First-principles data

| formula | system | functional | remark | distance from the Se atom to its nearest neighbour, Hf (charge -2) [Å] | displacement of the Se atom from the lattice site (charge -2) [Å] | distance from the Se atom to its nearest neighbour, Hf (charge -3) [Å] | displacement of the Se atom from the lattice site (charge -3) [Å] |
|---|---|---|---|---|---|---|---|
| t-hafnium dioxide | Se incorporated on the O sublattice | HSE06 | this charge state isn't settled | 2.51 | 0.36 | 2.52 | 0.35 |